We ran HSE on monoclinic IrV$_2$S$_4$ (space group No. 12) and found that its calculated minimum direct band gap is 0.97 eV. When rhombohedral Ba$_4$CaCl$_{10}$ (space group No. 166) is calculated with HSE, the calculated minimum direct band gap is 6.46 eV and the bandgap calculated with spin–orbit coupling (SOC) is 6.45 eV. When monoclinic TlWBr$_6$ (space group No. 15) is calculated with HSE, the calculated minimum direct band gap is 1.19 eV. When rhombohedral Sr$_4$RhO$_6$ (space group No. 167) is calculated with HSE, the calculated minimum direct band gap is 1.47 eV.